Computed values

gaseous In(SiMe3)Cl2, name: dichloro(trimethylsilyl)indium; ωB97M-V//ωB97X-D3(BJ); In 5p share of the extra electron's orbital in the relaxed anion: 40 %; In 5s share of the extra electron's orbital in the relaxed anion: 22 %; Cl 3p share of the extra electron's orbital in the relaxed anion: 12 %; Si 3p share of the extra electron's orbital in the relaxed anion: 10 %; share of the extra electron's orbital in the relaxed anion that lies outside the free atoms' occupied shells: 7 %; root-mean-square radius of the extra electron's orbital in the relaxed anion: 2.3 Å
gaseous InH3, name: indium trihydride; ωB97M-V//ωB97X-D3(BJ); In 5p share of the extra electron's orbital in the relaxed anion: 76 %; In 5s share of the extra electron's orbital in the relaxed anion: 12 %; H 1s share of the extra electron's orbital in the relaxed anion: 9 %; root-mean-square radius of the extra electron's orbital in the relaxed anion: 2.2 Å
gaseous InMe2, name: dimethylindium; ωB97M-V//ωB97X-D3(BJ); In 5p share of the extra electron's orbital in the relaxed anion: 33 %; In 5s share of the extra electron's orbital in the relaxed anion: 32 %; C 2p share of the extra electron's orbital in the relaxed anion: 19 %; H 1s share of the extra electron's orbital in the relaxed anion: 4 %; C 2s share of the extra electron's orbital in the relaxed anion: 4 %; share of the extra electron's orbital in the relaxed anion that lies outside the free atoms' occupied shells: 7 %
gaseous In(OSiH3), name: (siloxo)indium; ωB97M-V//ωB97X-D3(BJ); In 5p share of the extra electron's orbital in the relaxed anion: 96 %; root-mean-square radius of the extra electron's orbital in the relaxed anion: 2.8 Å